Computed values

PBE gives LiAuO (Fddd) (-0.75% strain applied along the [100] axis) an elastic strain energy of 0.185 meV/atom and a uniaxial stress (tension positive) of -0.584 GPa.